DFT results

## (110)-oriented monoclinic Fe2Ni5 surface (C2/c, No. 15), 8.0 Å film
r2SCAN results
surface energy per unit area: 2.44 J/m^2

## (100)-oriented tetragonal Mg2CdZnO4 surface (I-42m, No. 121), 11.8 Å film
optB86b-vdW results
remark: doubtful: it includes the strain energy of another functional's geometry
surface energy per unit area: 2.51 J/m^2

## (110)-oriented tetragonal GeSiC surface (I41md, No. 109), 5.9 Å film
r²SCAN+SOC results
remark: doubtful: it includes the strain energy of another functional's geometry
surface energy per unit area: 1.86 J/m^2

## (110)-oriented tetragonal HfPd2Ag surface (P4/mmm, No. 123), 12.0 Å film
PET-OMat-S (machine-learned potential) results
surface energy per unit area: 1.28 J/m^2

## Na2LiCoH6 (P-3m1), (11-20) surface, 10.0 Å film
TM results
remark: doubtful: it includes the strain energy of another functional's geometry
surface energy per unit area: 0.48 J/m^2

## (010)-oriented orthorhombic Hf3Zr6N surface (Cmc21, No. 36), 8.4 Å film
r2SCAN results
surface energy per unit area: 1.86 J/m^2

## (11-20)-oriented hexagonal dilithium sulfide surface (P63/mmc, No. 194), 3.9 Å film
PBEsol results
surface energy per unit area: 0.44 J/m^2

## (010)-oriented orthorhombic MgCdHgS3 surface (Imm2, No. 44), 8.2 Å film
r²SCAN+rVV10+SOC results
remark: doubtful: it includes the strain energy of another functional's geometry
surface energy per unit area: 0.55 J/m^2

## MnFe2CoPt2 (P4mm), (110) surface, 3.7 Å film
rMS-RPBEl results
remark: doubtful: it includes the strain energy of another functional's geometry
surface energy per unit area: 1.95 J/m^2

## BaGaSbF (P4/nmm), (100) surface, 9.6 Å film
TM results
remark: doubtful: it includes the strain energy of another functional's geometry
surface energy per unit area: 0.46 J/m^2

## (10-11)-oriented trigonal RuCu2Al6 surface (P-3m1, No. 164), 9.9 Å film
PBEsol results
surface energy per unit area: 1.67 J/m^2

## (100)-oriented orthorhombic Hg2ZnO3 surface (Cmc21, No. 36), 10.5 Å film
PBEsol results
surface energy per unit area: 0.46 J/m^2